DFT results

Crystal & Symmetry & Case & Functional & Defect formation energy [eV] \\
\hline
PdGa2Al2Ge & R3m & neutral Ga-on-Al antisite (10-fold site), 24-atom cell, from the pure elements & PBEsol & 0.2 \\